Calculated properties

Task: estimate the r2SCAN+rVV10 result for CdZnTeSe (space group R3m, No. 160).
Answer: bulk over shear modulus 2.77, longitudinal sound speed 3.73 km/s, transverse sound speed 1.84 km/s, mean sound speed 2.06 km/s, Debye temperature 202 K and minimum lattice thermal conductivity 0.44 W/(m K)

Q: What does r2SCAN give for Ba2Pd4CuGe3 (space group P-4m2)?
A: The nearest neighbours (Pd–Ge) is 2.55 Å, the nearest neighbours (Pd–Cu) is 2.58 Å and the nearest neighbours (Ba–Cu) is 3.38 Å.

Task: estimate the r2SCAN result for PbBiF<sub>7</sub> (space group P2<sub>1</sub>, No. 4).
Answer: hole mass (at 7° from the normal to the ab plane) 0.39 m_e, hole mass (along b) 1.6 m_e and hole mass (at 7° from a) 2.5 m_e

Task: estimate the HSE06 result for PbTe<sub>2</sub> (space group Pnnm, No. 58).
Answer: computed band gap 0.64 eV

Task: estimate the r2SCAN shifted to the HSE06 gap + SOC result for CaBi<sub>2</sub>O<sub>4</sub> (space group Imma, No. 74).
Answer: refractive index at long wavelengths 2.48, electronic permittivity 6.13, refractive index at 589 nm 2.83, birefringence at long wavelengths 0.102, birefringence at 589 nm 0.250 and onset of direct absorption at 1 per μm 2.25 eV

Q: What does r2SCAN+rVV10 give for 8H-cadmium iodide (space group P3m1, No. 156)?
A: The electrons per atom (filled shells, Cd 4d) is 10, the band centre from the valence band top (filled shells, Cd 4d) is -7.72 eV, the electrons per atom (filled shells, I 5p) is 5.5 and the band centre from the valence band top (filled shells, I 5p) is -1.47 eV.

Q: What does r2SCAN+U give for Ni<sub>5</sub>P<sub>6</sub>TeO<sub>24</sub> (space group R3, No. 146)?
A: The distance to the next valence band of its spin is 0.05 eV.

Task: estimate the r2SCAN shifted to the HSE06 gap result for Ga3Al2P3S3 (space group Pmm2).
Answer: refractive index at 589 nm (along a) 2.73, refractive index at 589 nm (along b) 2.70 and refractive index at 589 nm (along c) 2.73

Q: What does r2SCAN+rVV10 give for Sc<sub>2</sub>CF<sub>2</sub> (space group R-3m, No. 166)?
A: The hole mass (in the ab plane) is 1.4 m_e.

Task: estimate the r2SCAN result for MgInF<sub>3</sub> (space group Pm-3m, No. 221).
Answer: bulk modulus 78 GPa

Q: What does r2SCAN+rVV10 give for Cs<sub>3</sub>Sm<sub>3</sub>PuS<sub>8</sub> (space group R-3m, No. 166)?
A: The site moments without 4f moments (Pu) is 4.01 μB.

Task: estimate the r2SCAN result for SrMgSn (space group P6<sub>3</sub>mc, No. 186).
Answer: nearest neighbours (Mg–Sn) 2.95 Å and nearest neighbours (Sr–Sn) 3.38 Å